At the PBEsol+U level, Cr2F5 (chromium(II,III) fluoride) in C2/c, No. 15 shows a theoretical widest gap near the Fermi level of 1.410 eV and a theoretical gap between filled and empty levels of 1.410 eV. At the r²SCAN level, the (111) surface plane of YB6 (yttrium hexaboride) in Pm-3m, No. 221 (d_slab = 9.5 Å) shows a work function of 4.3 eV. Measurements on YB6 (Pm-3m) find a work function of 2.22 eV (extrapolated to 0 K; increases linearly with temperature, thermionic emission). According to MACE-MPA-0 (machine-learned potential), the (100) surface plane of stishovite (silica) in P42/mnm, No. 136 (d_slab = 10.5 Å) has a surface energy of 1.0 J/m2. In experiments on SiO2 (amorphous), the mean surface energy is 0.27 J/m² (surface enthalpy). At the GGA-PBE level, the (010) surface of CoB4 in Pnnm (8.0 Å film) shows a theoretical band gap of 0.0 eV. At the PBE+D3 level, a Cd-for-Au substitution (site 1 of 3) in Sn6CuAu5 in C2/m, No. 12 (1/15 substitution) shows a density of states within about 0.4 eV of the Fermi level of 0.385 states/eV per atom. According to LDA, the (0001) surface of alpha-Ti in P63/mmc (9.2 Å film) has a density of states within about 0.2 eV of the Fermi level of 1.640 states/eV per atom. At the HSE level, In3NP2 in P3m1, No. 156 shows a theoretical band gap of 0.0 eV. At the GGA-PBEsol level, HfTi2VO8 in Pm shows a largest spin moment on one atom of 0.665 μB. According to PET-OMat-S (machine-learned potential), the NbTaN2(11-20) surface in P-6m2, No. 187 (d_slab = 8.8 Å) has a surface energy of 2.7 J/m2. At the r2SCAN+D3(BJ) level, Ge3SnSi2N8 in Pm, No. 6 shows a volume of 12 Å³/atom. At the GGA-PBEsol level, Nb2Li16N8O in R-3, No. 148 (remark: doubtful: it includes the strain energy of another functional's geometry) shows a formation energy of -1.1 eV/atom. According to GGA-PBE, Ga5As4Sb in Imm2 (remark: doubtful: it includes the strain energy of another functional's geometry) has a formation energy of -0.3 eV/atom. According to GGA-PBEsol, fcc silver has a lattice constant a of 4.053 Å, a density of 10.76 g/cm³, a mean distance to the nearest neighbour of 2.866 Å and a mean distance from Ag to its 12 nearest neighbours of 2.866 Å. As measured, it has a = 4.086 Å (fcc, 298 K) and a density of 10.5 g/cm³ (pure). According to GGA-PBEsol, the Ni2AsBi(11-20) surface in P-6m2, No. 187 (d_slab = 7.6 Å) has a mean distance to the nearest neighbour of 2.413 Å, a distance between the film's outermost nuclei of 6.215 Å and a shortest distance between two atoms of 2.320 Å. At the PBE+D4 level, Cd4Se3S in P-43m, No. 215 shows a transverse speed of sound in a polycrystal of 1.625 km/s and an elastic Debye temperature of 179.4 K. According to GGA-PBEsol, a neutral Cd-on-S antisite in CdBe3SSe3 in R3m (32-atom cell) has a theoretical widest gap near the Fermi level of 1.699 eV and a theoretical gap between filled and empty levels of 0.307 eV. At the LAK level, a sheet of 1T-HfS2 in P-3m1 (4 layers) shows an ionization potential of 6.7 eV. According to optB86b-vdW, a neutral Co vacancy (next to 6 Co, 1 Ge and 6 Si) in Co4GeSi3 in R3, No. 146 (32-atom supercell, referenced to the pure elements) (remark: doubtful: it includes the strain energy of another functional's geometry) has a formation energy of 1.4 eV. According to PBE+D3(BJ), the (010) surface of Pb3GeSn2 in Imm2 (20.9 Å film) has a work function of 4.2 eV. At the r2SCAN+rVV10 level, the (10-10) surface of Pd6GeSi2 in P-62m (22.7 Å film) (remark: doubtful: it includes the strain energy of another functional's geometry) shows a surface energy of 1.8 J/m2. At the PBE+D3(BJ) level, a sheet of HfZrSe2Te2 in Pm (3 layers) shows a cleavage energy of 0.5 J/m2. At the GGA-PBEsol level, ZrHf2CN2 in I4/mmm, No. 139 shows a density of states within about 0.4 eV of the Fermi level of 0.230 states/eV per atom. According to GGA-PBEsol, the hexagonal close-packed zirconium(10-10) surface (d_slab = 13.8 Å) has a work function of 3.9 eV. In the lab, Zr (α, P63/mmc) shows a work function of 4.05 eV. At the GGA-PBE level, TaHf3C4 in R-3m, No. 166 shows a density of states within about 0.4 eV of the Fermi level of 0.208 states/eV per atom. At the GGA-PBEsol level, InGaTe2 in R-3m shows a density of states within about 0.4 eV of the Fermi level of 0.419 states/eV per atom. According to GGA-PBE, the CsCl-type nickel monoaluminide(110) surface (d_slab = 6.1 Å) has a mean distance to the nearest neighbour of 2.463 Å, a distance between the film's outermost nuclei of 4.246 Å and a shortest distance between two atoms of 2.417 Å. At the PBE+D3(BJ) level, a Br-for-S substitution in tungstenite (tungsten disulfide) in P63/mmc, No. 194 (+2.4% equibiaxial strain parallel to (0001), Br doping level 6.25%) shows a lattice constant a of 3.229 Å, a lattice constant c of 12.12 Å, a mean distance from the doped site to its 3 nearest neighbours of 2.654 Å and a change in volume per atom of 0.762 %. According to GGA-PBEsol, a neutral B vacancy in NiCoB in Fmmm, No. 69 (in-plane biaxial strain of -2.4%, (100)-oriented ({001} in the tetragonal setting), supercell size 24 atoms) has a mean outward shift of the defect site's first shell of neighbours of -0.015 Å and a largest shift of a host atom of 0.040 Å. According to PW91, an Al-for-Si substitution in Ni2YSi2 in I4/mmm, No. 139 (1/10 substitution) (remark: doubtful: it includes the strain energy of another functional's geometry) has a substitution energy of 0.7 eV. According to rSCAN, SnNi8GeSi6 in Amm2, No. 38 has a density of states within about 0.4 eV of the Fermi level of 0.297 states/eV per atom. According to GGA-PBEsol, the (111) surface of L12 HfAl3 in Pm-3m (21.1 Å film) has a density of states within about 0.2 eV of the Fermi level of 0.401 states/eV per atom. According to r²SCAN, a B-for-C substitution (site 1 of 2) in Si5C2Ge2Sn in R3m, No. 160 (doped with 16.7% boron) has a lattice constant a of 3.621 Å, a lattice constant c of 46.45 Å, a mean distance from the doped site to its 4 nearest neighbours of 2.149 Å and a change in volume per atom of 0.298 %.